DFT results

crystal  case  functional  remark  result
otherwise H-terminated Si(001)-2×1  band of the scissor of SiH2 bonded to Cl and Ge (one mode per cell) at the reacting site after the step SiH2Cl2(g) → SiH2Cl* + Cl* (at the two atoms of one dimer (bare Si and bare Ge)), A_cell = 2.4 nm²  DFT (PBEsol)  not checked against measurements; the product may have lower forms  IR band intensity per simulation cell (electric field along the surface normal) 0.8 km/mol
α-cristobalite SiO2(101) with 4.9 single silanols per nm²  band of the bend of OH bonded to Si (mixed with the motion of the slab's own bonds; Si-O stretch of OH bonded to Si; 2 modes per cell) at the reacting site before the step O-H* + GaMe3 → O-GaMe2* + CH4, 1.6 nm² cell  DFT (PBEsol)  not checked against measurements; rough, from few k-points  in-plane IR intensity per cell (x + y) 110 km/mol